formula	space group	case	functional	remark	result
bare Mo(110)	-	reaction C4H10N* → C4H8 + NH2* at a full inhibitor layer of butylamine (bound by BuNH2 → C4H10N* + ½ H2; 5.9 per nm²), 1.54 nm² cell	r²SCAN+rVV10	this method missed its lab check on layers' densities and losses	reaction energy ΔE, products in the adsorbed state 0.66 eV; overall reaction energy to the desorbed, non-interacting products 1.52 eV; byproduct desorption energy, E_des 0.87 eV
bare W(110) vs. a-SiO2 (4.1 OH/nm²)	-	initial uptake of tricarbonyl(trimethylenemethane)ruthenium after the inhibitor aniline (100 Pa; a layer with a one-molecule gap in each cell wherever it stays), precursor partial pressure 10 Pa	transition-state theory on optB88-vdW//r²SCAN+rVV10 (no better than guessing on published processes)	r2SCAN+rVV10 missed its lab check on sticking probabilities; first steps on ideal surfaces, not a film's selectivity; one patch of a glass that a learned potential made; the limits are for a further step that takes 1 s or no time; the reference surface relaxed to a lower form; the slab has a lower form; this approach missed its lab check on selectivity; uptake on W(110) may be too high	lower bound on log10 of the ratio of uptake rates, W(110) to SiO2, at 250 °C 4.7; lower bound on log10 of the ratio of uptake rates, W(110) to SiO2, at 350 °C 4.8; upper limit of log10 of the uptake rate on W(110) over that on SiO2 at 250 °C 6.9; upper limit of log10 of the uptake rate on W(110) over that on SiO2 at 350 °C 8.7
bare W(110)	-	surface W atom (bonded to 10 W, and to C of the adsorbate; level with the adsorbate-free surface's top heavy atom; one of 2 alike) beside intact adsorbed benzene, coverage 0.88 per nm²	r²SCAN on r²SCAN+rVV10 geometries	-	ground-state QTAIM charge of W 0.13 e; Q_Bader of W (final state, incl. core-hole charge) -0.47 e; initial-state W 4f7/2 CLS range over like atoms (max − min) 0.14 eV
rutile TiO2 with 2 Al for Ti and 1 O vacancy in 16 formula units	-	lowest arrangement found, (001) film at +2% biaxial strain, space group Cm, the ideal rutile cell's axes a ≤ b, single domain at 0 K and fixed strain	r²SCAN+rVV10 with PBEsol's Born charges and ε∞	this method missed its lab check; the rutile cell can't hold a distortion that may lower it; seems to include a switch that may be irreversible; the cell is polar, so this may be a frozen ferroelectric's response; r2SCAN+rVV10 missed a lab check of how strain shifts anatase's soft mode; undoped rutile TiO2 comes out much too soft	P_ind normal to the film (E = 1 MV/cm, softer sense) 29.02 μC/cm2; electrostatic energy density stored at 1 MV/cm in the dielectrically softer direction along the film normal 5.67 J/cm³
a-InGaZnO (In:Ga:Zn = 2:1:1)	-	O atom (neighbours Ga at 1.91 Å (which has 5 O), In at 2.06 Å (5 O), In at 2.09 Å (5 O)), defect-free, melt-quenched sample 1	r2SCAN	not checked against measurements; a learned potential made the glass	O 1s XPS binding energy shift (initial-state approximation) referenced to the mean of all O sites in the defect-free film -0.04 eV
bare monoclinic HfO2(-111)	-	ordered monolayer of the phosphonic acid C11H26NO3P (R-PO(OH)2 → RPO3H* + H*, R = 11-aminoundecyl, H* on a surface anion), 2.29 molecules per nm², 1 per cell	optB88-vdW on rev-vdW-DF2 geometries	not checked against measurements; protons moved, so the layer isn't quite the equation's product	energy of reaction per attached molecule starting from the unfunctionalised substrate and the gas (negative if downhill) -4.86 eV
amorphous Si3N4 film surface with NH2 and NH site densities of 4.3 and 4.3 nm⁻², respectively	-	reaction N-H* + MoO2Cl2 → N-MoO2Cl* + HCl at a full inhibitor layer of CF3COOH (bound by CF3COOH + NH2* → C2O2F3* + NH3; 3.4 per nm²), 10 Pa gas pressure, 1.16 nm² cell	transition-state theory on ωB97M-V//r²SCAN+rVV10	not checked against measurements; its edge-sharing tetrahedra may be unusually reactive; one patch of a glass that a learned potential made; the slab has a lower form; with estimated vibrations	kB T² d ln k/dT for the reaction from the adsorbed state at 400 °C 1.43 eV; log10 of the forward rate constant from the adsorbed state (s⁻¹) at 400 °C 2.5; base-10 logarithm of the reverse rate coefficient in s⁻¹ at 400 °C 10.3; log10 of the reaction probability per impingement at T = 400 °C -9.2
CoSi(100) slab with one W atom substituted at the Co site 0.9 Å below its Co/Si-terminated surface	-	-	RPBE on rescaled rev-vdW-DF2 geometries	the same calculation in rev-vdW-DF2 missed its lab check on pure metals	E_seg (vs. equivalent site 4.3 Å deep, negative when this site is preferred) -0.80 eV
the gas-phase dissociation W(O)Me → WO + CH3	-	-	ωB97M-V//ωB97X-D3(BJ)	not checked against measurements; a ground state's spin is unsure	bond dissociation energy D_0 2.66 eV
normal-density SiO2 continuous random network generated by bond switching	-	one CO2 molecule, at the bottleneck of one simulation cell, within a ring of 8 Si and 8 O, centered 2.11 Å from the nearest atom of the unperturbed glass, shortest contact C···O 2.44 Å	r²SCAN+rVV10	the glass is a bond-switching model	jump distance 7.0 angstrom; greatest start-to-end displacement of an atom of the glass matrix in the activated hop 0.1 angstrom; saddle-point energy of that single hop relative to its higher-energy endpoint (lower-precision settings) 1.11 eV; diffusion barrier of that individual hop from its more stable site, with coarser settings 1.20 eV
4H-silicon carbide	P63mc, #186	Au_C defect, Wyckoff 2b site, 4-fold coordinated by Si, mean neighbour distance 1.88 Å	HSE06	spin-orbit coupling matters here, and is left out; less sure for a partly filled d or f shell; the host's gap may be too narrow	triple donor level (3+/2+) above Ev 1.08 eV; triple donor level (3+/2+) below Ec 2.06 eV; double donor level (2+/1+) above Ev 1.57 eV; double donor level (2+/1+) below Ec 1.57 eV; donor level (1+/0) above Ev 2.27 eV; donor level (1+/0) below Ec 0.87 eV
O interstitial in amorphous In-Zn-O (In:Zn = 2:1)	-	at a site where it rests at charge 0 as a peroxide ion, with O bonded to In at 2.18 Å, In at 2.28 Å, In at 2.38 Å, In at 2.59 Å, and O bonded to In at 2.23 Å, In at 2.33 Å, In at 2.49 Å	DD-PBE0	a learned potential made the glass; not checked against measurements, and a related check on crystals missed; a single hole may be bound too weakly; one site in one model; a lower form of another sort isn't counted	acceptor level (0/1-) below Ec 0.56 eV; double acceptor level (1-/2-) below Ec 1.35 eV; acceptor level (0/1-) above Ev 1.98 eV; double acceptor level (1-/2-) above Ev 1.19 eV
SiO2 model cluster Si(OSiH3)2F-OSiH3 at the second transition state of its silicon–oxygen bond scission by H2SO4 in aqueous medium	-	3 further explicit waters, etchant at 1 mol/L, its parts already together, associative path; at this point: H transfer	ωB97M-V/SMD//B3LYP-D4	-	bond order (Wiberg) of the Si–O linkage to the departing fragment 0.47; IAO charge on the central Si atom 1.92 e; IAO charge on the leaving O -0.89 e
antipolar Pbca ZrO2 with cation-site fractions of 12.5% V and 3.12% compensating vacancies	-	fully relaxed, single Zr27V4O64 SQS	r2SCAN	not checked against measurements	min(apc, bpc, cpc) 4.999 angstrom; intermediate edge length of the pseudocubic cell 5.092 angstrom; length of the longest pseudocubic cell edge 5.247 angstrom
[RuF2(H2O)4]⁺ in aqueous solution	-	octahedral coordination, spin doublet	ωB97M-V/SMD//B3LYP-D4 with no outer waters	-	Wiberg index W_Ru–F 0.52; smallest Wiberg bond order among the Ru–OH2 bonds 0.32; largest Wiberg index between ruthenium and any aqua ligand 0.33
solid Zn(C9H7N2)2 (C9H7N2 has SMILES c1ccc(-c2ccc[n-]2)nc1)	-	molecular P41212 phase with a 4-formula-unit primitive cell	rev-vdW-DF2	-	mean distance between bonded zinc and nitrogen atoms 1.997 angstrom; shortest intermolecular C···H distance 2.44 angstrom; shortest intermolecular N···H distance 2.40 angstrom; shortest C···C contact between neighboring molecules 3.43 angstrom; shortest intermolecular Zn···C distance 3.93 angstrom